CrPt5, (010) film, about 12 Å thick, with Ir for the outermost Pt / r2SCAN meta-GGA / average DOS within approximately ±0.2 eV of the Fermi level: 1.061 states/eV per atom / spin polarization near the Fermi level: 22.16 % / largest atomic spin magnetic moment: 2.737 Bohr magnetons
TiCoP (Pnma, orthorhombic), (001) surface, 10.2 Å film / r2SCAN+rVV10 / average DOS within approximately ±0.2 eV of the Fermi level: 0.738 states/eV per atom
Ta₃GeSi₅ (C2, monoclinic), (001) surface, 19.8 Å film / r2SCAN meta-GGA / average DOS within approximately ±0.2 eV of the Fermi level: 0.482 states/eV per atom
Ag₄ZnIn₂ (C2/m, monoclinic) / HSE12s / average DOS within approximately ±0.2 eV of the Fermi level: 0.261 states/eV per atom